DFT results

r2SCAN gives WCuBa2O6(001) surface in I4/mmm, No. 139 a surface energy γ of 1.0 J/m^2.
r2SCAN predicts that GaNb36Si23(011) surface in Pmm2, No. 25 has a surface energy γ of 2.2 J/m^2.
r2SCAN+rVV10 predicts that Sn3NaSe4(105) surface in I4/mmm, No. 139 has a surface energy γ of 0.4 J/m^2.
r2SCAN predicts that Ga9Rh2Sc3(100) surface in Immm, No. 71 has a surface energy γ of 1.4 J/m^2.
r2SCAN gives CrMo24W7(211) surface in Fm-3m, No. 225 (no spin) a surface energy γ of 3.3 J/m^2.
r2SCAN+rVV10 gives Al2FeZr6(10-10) surface in P-62m, No. 189 a surface energy γ of 1.9 J/m^2.
PBEsol predicts that the (201) surface of CaLa8Sc7O24 in P-1 has a surface energy γ of 1.0 J/m^2.
r2SCAN gives the (20-1) surface of CuRhTe4 in P21/c a surface energy γ of 0.5 J/m^2.
r2SCAN predicts that the (0001) surface of WCo7 in P-6m2 has a surface energy γ of 2.4 J/m^2.
r2SCAN+rVV10 predicts that chalcopyrite cadmium tin diarsenide(001) surface in I-42d, No. 122 has a surface energy γ of 0.8 J/m^2.
r2SCAN predicts that AlInCu2Te4(100) surface in I-4, No. 82 has a surface energy γ of 0.6 J/m^2.
r2SCAN+rVV10 gives the (001) surface of Sb5Se in Imm2 a surface energy γ of 0.4 J/m^2.
r2SCAN gives MoHfGe(101) surface in Pnma, No. 62 a surface energy γ of 2.2 J/m^2.
r2SCAN+rVV10 predicts that ZnMg2As2(101) surface in Ibca, No. 73 has a surface energy γ of 0.8 J/m^2.
r2SCAN gives Be7ZnMg8Te16(100) surface in I-4, No. 82 a surface energy γ of 0.4 J/m^2.
r2SCAN+rVV10 predicts that BeGeSb2(211) surface in I-42d, No. 122 has a surface energy γ of 0.9 J/m^2.
r2SCAN predicts that the (331) surface plane of MgAgSb (magnesium silver antimonide) in F-43m, No. 216 (remark: perhaps lowered by a distortion) has a surface energy γ of 0.7 J/m^2.
r2SCAN predicts that the (20-1) surface of Hf2Ni3Cu4 in C2/m (no spin) has a surface energy γ of 2.1 J/m^2.
r2SCAN gives the (112) surface of Cr5Si3 in I4/mcm (no spin) a surface energy γ of 2.6 J/m^2.
r2SCAN gives Al2Mo(151) surface in Cmcm, No. 63 a surface energy γ of 2.3 J/m^2.
r2SCAN predicts that CuFe2Ge2(001) surface in Pmma, No. 51 has a surface energy γ of 1.6 J/m^2.
r2SCAN predicts that Bi2TeO6(101) surface in Cmce, No. 64 has a surface energy γ of 0.9 J/m^2.
r2SCAN+rVV10 predicts that AlY3O(111) surface in Pm-3m, No. 221 has a surface energy γ of 1.3 J/m^2.
r2SCAN+rVV10 gives the (11-20) surface of Ag3SnTe3 in R-3 a surface energy γ of 0.4 J/m^2.
r2SCAN gives the (100) surface of MgGe2O5 in Cmcm a surface energy γ of 0.9 J/m^2.
r2SCAN predicts that GaZnZr6(221) surface in Pm-3, No. 200 has a surface energy γ of 1.8 J/m^2.
r2SCAN gives hexagonal SnNi3(21-30) surface (no spin) a surface energy γ of 1.7 J/m^2.
r2SCAN predicts that the (111) surface of perovskite-type YRh3B in Pm-3m has a surface energy γ of 2.2 J/m^2.
r2SCAN+U gives the (112) surface of ZnMnSnO4 in P4122 a surface energy γ of 1.4 J/m^2.
r2SCAN gives the (40-1) surface of CuZn3InS5 in Cm (remark: may be polar) a surface energy γ of 0.7 J/m^2.
r2SCAN gives perovskite strontium hafnium sulfide(100) surface a surface energy γ of 0.7 J/m^2.
r2SCAN predicts that TaRhSr2O6(001) surface in I4/m, No. 87 has a surface energy γ of 1.4 J/m^2.